| Compound | System | Functional | Remark | Total ionization cross section at an incident electron energy of 50 eV [Å²] | Total ionization cross section at an incident electron energy of 70 eV [Å²] | Total ionization cross section at an incident electron energy of 100 eV [Å²] | Total ionization cross section at an incident electron energy of 200 eV [Å²] | Total ionization cross section at an incident electron energy of 500 eV [Å²] | Total ionization cross section at an incident electron energy of 1000 eV [Å²] |
|---|---|---|---|---|---|---|---|---|---|
| gaseous P(NMe2) | name: (dimethylamido)phosphorus | binary-encounter-Bethe (BEB) theory on G0W0 levels//ωB97X-D3(BJ) | not checked against measurements | 12.3 | 12.6 | 12.0 | 9.20 | 5.26 | 3.16 |
| gaseous RhCp(vtms) | name: (cyclopentadienyl)(vinyltrimethylsilane)rhodium | binary-encounter-Bethe (BEB) theory on Hartree-Fock orbitals with an ωB97M-V threshold | not checked against measurements | 31.5 | 33.2 | 32.3 | 25.6 | 15.0 | 9.12 |
| gaseous Mg(iPr)2 | name: diisopropylmagnesium | binary-encounter-Bethe (BEB) theory on Hartree-Fock orbitals with an ωB97M-V threshold | not checked against measurements | 19.5 | 20.2 | 19.3 | 14.9 | 8.56 | 5.14 |
| gaseous Cr(CO)4(NCMe) | name: (acetonitrile)tetracarbonylchromium | binary-encounter-Bethe (BEB) theory on Hartree-Fock orbitals with an ωB97M-V threshold | not checked against measurements; its ionization threshold is unsure | 18.2 | 20.3 | 20.8 | 17.8 | 11.2 | 6.94 |
| gaseous Y(NH2)2 | name: diamidoyttrium | binary-encounter-Bethe (BEB) theory on G0W0 levels//ωB97X-D3(BJ) | not checked against measurements | 11.8 | 11.9 | 11.3 | 8.71 | 5.03 | 3.03 |
| gaseous Mo(OH)4 | name: tetrahydroxomolybdenum | binary-encounter-Bethe (BEB) theory on G0W0 levels//ωB97X-D3(BJ) | not checked against measurements | 12.3 | 13.5 | 13.7 | 11.6 | 7.15 | 4.43 |
| gaseous AlMe(NiPr2) | name: (diisopropylamido)(methyl)aluminium | binary-encounter-Bethe (BEB) theory on G0W0 levels//ωB97X-D3(BJ) | not checked against measurements | 26.2 | 27.2 | 26.1 | 20.2 | 11.7 | 7.01 |